| crystal | symmetry | system | functional | mean distance to the nearest neighbour [Å] | shortest distance from Pd to its first shell of neighbours [Å] | longest distance from Pd to its first shell of neighbours [Å] |
|---|---|---|---|---|---|---|
| palladium diphosphide | C2/c | +1.5% biaxial strain in the (001) plane, other dimensions held | PBEsol | 2.267 | 2.350 | 2.356 |